{"compound": "Fe5Ni6Ge", "system": "(001) film, about 10 Å thick (on the ordered crystal's own axes), with Co for the outermost Fe", "method": "HSE06", "net spin moment [μ_B/atom]": 1.4}
{"compound": "(11-20)-oriented hexagonal Zr2BTe surface", "space_group": "P6_3/mmc", "system": "3.6 Å thick layer", "method": "r2SCAN", "E_surf [J/m²]": 1.4}
{"compound": "Fe2CoPd9", "space_group": "P4/mmm", "system": "Ni substituting for Co, 1 in 4", "method": "r2SCAN", "remark": "doubtful: the run may have ended in a false, metastable or unconverged electronic or spin state", "cell length a [Å]": 3.861, "cell length c [Å]": 11.53, "average of the 12 shortest interatomic distances from the doping site [Å]": 2.732}
{"compound": "pyrochlore La2Ir2O7", "system": "oxygen-site nitrogen (N_O) (next to 4 La), 1/28 substitution", "method": "SevenNet-l3i5 (machine-learned potential)", "substitution energy E_sub [eV]": 4.6}